* orthorhombic LaRu2B2 [#70]: r2SCAN meta-GGA N(E) within ~0.2 eV of E_F 0.402 states/eV per atom
* SnSiS4 [I-4]: optB88-vdW (remark: doubtful: it relaxed to a cell whose proportions differ from the given one's by over 8%) direction-averaged hole mass m_h (harmonic mean) 0.755 m0